Simulation summary

BeHgS2 in P-4m2, -2.25% uniaxial strain along [001], other dimensions held | GGA-PBEsol | strain energy per atom 3.855 meV/atom | uniaxial stress (tension positive) -2.761 GPa
WC-type zirconium monotelluride, [11-20] axis strained uniaxially by +1.5% | CHGNet 0.3.0 (machine-learned potential) (remark: doubtful: it relaxed to a cell whose proportions differ from the given one's by over 8%) | strain energy per atom 0.994 meV/atom | uniaxial stress (tension positive) 0.807 GPa
trigonal LaY2LuO6 in P3m1, no. 156, under biaxial strain of -1.5% in the (0001) plane | LDA | strain energy per atom 5.611 meV/atom | average in-plane stress (tensile positive) -4.447 GPa
orthorhombic GeSiO4 in Cmmm, no. 65, (001) in-plane biaxial strain of -3%, no out-of-plane cell relaxation | MACE-MPA-0+D3(BJ) (machine-learned potential) | strain energy per atom 29.79 meV/atom | average in-plane stress (tensile positive) -19.89 GPa
B20 PdAl, (001) in-plane biaxial strain of +2%, no out-of-plane cell relaxation | MEAM (force field) | strain energy per atom 10.71 meV/atom | average in-plane stress (tensile positive) 6.002 GPa
alpha-silver gallate in R-3m, no. 166, ε = +3% along [1-100], all other strain components zero | r²SCAN | strain energy per atom 7.946 meV/atom | uniaxial stress (tension positive) 7.059 GPa
cubic aluminium monotelluride (AlTe) in Fm-3m, no. 225, [001] axis strained uniaxially by +0.75% | PET-OMAD-S (machine-learned potential) | strain energy per atom 0.432 meV/atom | uniaxial stress (tension positive) 0.706 GPa
MnP-type nickel monosilicide in Pnma, no. 62, (100) in-plane biaxial strain of +2%, no out-of-plane cell relaxation | LDA | strain energy per atom 11.78 meV/atom | average in-plane stress (tensile positive) 7.718 GPa